{"compound": "tetragonal intermetallic CaAg2Zn2", "space_group": "I4/mmm, tetragonal", "method": "PBEsol", "remark": "without LO-TO splitting", "highest phonon wavenumber at q = 0 (without LO–TO splitting) [1/cm]": 204}
{"compound": "PbZnTe2 (lead zinc telluride)", "system": "V(Zn)^{×} in a sheet, 36-atom cell", "method": "HSE06", "remark": "doubtful", "E_vac − E_VBM [eV]": 5.77}
{"compound": "Pt3AgCu4", "space_group": "Pmm2", "method": "HSE06", "calculated VBM–CBM gap [eV]": 0.00}
{"compound": "monoclinic AgFeS2O8", "space_group": "C2/m, monoclinic", "system": "Mn(Fe), 1 in 4", "method": "HISS", "remark": "not the ground state", "calculated widest DOS gap near the Fermi level EF [eV]": 2.697, "calculated HOMO-LUMO energy gap ΔEHL [eV]": 2.697, "net spin magnetic moment per cell [μ_B]": 19, "largest single-site spin moment (m_max) [μ_B]": 4.289}
{"compound": "(100)-oriented orthorhombic trinickel boride surface", "space_group": "Cmcm, orthorhombic", "system": "6.8 Å film", "method": "PBEsol", "average DOS within approximately ±0.2 eV of the Fermi level [states/eV per atom]": 0.975}
{"compound": "tetragonal CaScSe2 (calcium scandium selenide)", "space_group": "P4/nmm, tetragonal", "system": "V(Se)^{×} (next to 5 Ca and 1 Sc), 32-atom cell, from the pure elements", "method": "r²SCAN", "formation energy [eV]": 4.73}
{"compound": "monoclinic GdBiS3 (gadolinium bismuth sulfide)", "space_group": "Cm, monoclinic", "method": "rMS-RPBEl", "remark": "doubtful: it includes the strain energy of another functional's geometry", "formation energy [eV atom⁻¹]": -1.05}
{"compound": "MgZrN2", "space_group": "I41/amd", "system": "(101) surface, 8.0 Å film", "method": "TM", "EA [eV]": 2.62}
{"compound": "cubic intermetallic SrPdAg4", "space_group": "F-43m, cubic", "system": "Y(Sr), 1 in 4", "method": "PBEsol", "ΔE_sub [eV]": -0.81}
{"compound": "(010)-oriented orthorhombic BaHOBr surface", "space_group": "Pnma, orthorhombic", "system": "8.6 Å film", "method": "PBEsol", "E_vac − E_VBM [eV]": 6.39}
{"compound": "(110)-oriented tetragonal Pb2SSe surface", "space_group": "I41/amd, tetragonal", "system": "4.2 Å film", "method": "PBEsol", "surface energy γ [J/m2]": 0.26}
{"compound": "(110)-oriented tetragonal intermetallic Zr3PdZn2 surface", "space_group": "P4/mmm, tetragonal", "system": "9.4 Å film", "method": "r²SCAN", "work function φ [eV]": 4.08}
{"compound": "hexagonal close-packed ruthenium metal", "method": "N12", "average DOS within approximately ±0.4 eV of the Fermi level [states/eV per atom]": 0.828}
{"compound": "monoclinic intermetallic CaZnAl", "space_group": "C2/m, monoclinic", "system": "Au(Zn), 1 in 12", "method": "LDA", "average DOS within approximately ±0.4 eV of the Fermi level [states/eV per atom]": 0.485}
{"compound": "monoclinic intermetallic Ta2TiVFe2", "space_group": "C2/m, monoclinic", "method": "HSE06", "compression modulus [GPa]": 224}
{"compound": "AuCu2Sn3", "space_group": "P63/mmc", "system": "Sb substituting for Sn (next to 3 Au and 3 Cu), 1 in 18", "method": "PBEsol", "average DOS within approximately ±0.4 eV of the Fermi level [states/eV per atom]": 0.327}